Simulation summary

- hexagonal H1 Se1 Y1 in P-6m2, +0.8% strain applied along the [11-20] axis: optB86b-vdW theoretical energy band gap 1.53 eV
- RbYS2 in R-3m, -1% biaxial strain in the (0001) plane: DFT-PBEsol G<sub>Hill</sub> 29.54 GPa, Hill-averaged Young's modulus 73.82 GPa, single-crystal elastic constant C11 94.04 GPa, single-crystal elastic constant C12 26.99 GPa, single-crystal elastic constant C13 27.79 GPa
- cubic indium(III) phosphide in F-43m: GW (G0W0 from PBE) theoretical energy band gap 1.20 eV; vs expt.: band gap = 1.3 eV (p-type)
- NiCu2Pt in F-43m: DFT (r2SCAN) magnetic moment 0.19 μB per atom